AlGa2Ni4Y(11-20) surface (space group R-3m), slab thickness = 8.0 Å by r2SCAN => average DOS within approximately ±0.2 eV of the Fermi level 0.587 states/eV per atom
ordered Sr0.5Ca1.5Zn (space group P4/mmm) by r2SCAN => average DOS within approximately ±0.2 eV of the Fermi level 0.786 states/eV per atom
Pd2ZrSb(10-10) surface (space group P6_3/mmc), slab thickness = 3.8 Å by BEEF-vdW => average DOS within approximately ±0.2 eV of the Fermi level 0.837 states/eV per atom
Pd2Pt3, (110) thin film, t_film ≈ 8 Å, surface ∥ parent {100}_cubic by LDA => average DOS within approximately ±0.2 eV of the Fermi level 1.769 states/eV per atom
CsCl-type uranium antimonide(110) surface, slab thickness = 15.6 Å by rVV10 => average DOS within approximately ±0.2 eV of the Fermi level 1.589 states/eV per atom, spin polarization near the Fermi level 83.10 %, largest atomic spin magnetic moment 2.626 Bohr magnetons
Fe4Ge, (110) thin film, approximately 9 Å thick, with Co on the outermost Fe sites by HSE06 => average DOS within approximately ±0.2 eV of the Fermi level 0.335 states/eV per atom, spin polarization near the Fermi level -10.56 %, largest atomic spin magnetic moment 3.112 Bohr magnetons
ScAuZnAl, (110) film, about 9 Å thick, with Hg for the outermost Zn by HSE06 => average DOS within approximately ±0.2 eV of the Fermi level 0.298 states/eV per atom
CuAg8, (001) thin film, t_film ≈ 11 Å, surface ∥ parent {311}_cubic, outermost Ag → Zn by AM05 => average DOS within approximately ±0.2 eV of the Fermi level 0.341 states/eV per atom
diyttrium carbide(11-20) surface (space group P-3m1), slab thickness = 3.5 Å by r2SCAN (remark: doubtful) => average DOS within approximately ±0.2 eV of the Fermi level 1.046 states/eV per atom
AgPdZr(110) surface (space group I4mm), slab thickness = 4.9 Å by rev-vdW-DF2 => average DOS within approximately ±0.2 eV of the Fermi level 0.837 states/eV per atom
Sc3SiN(100) surface (space group P4/mbm), slab thickness = 9.1 Å by HSE06 => average DOS within approximately ±0.2 eV of the Fermi level 0.617 states/eV per atom
W3Ag (space group Immm), (010) surface, 8.8 Å film by PBEsol => average DOS within approximately ±0.2 eV of the Fermi level 0.813 states/eV per atom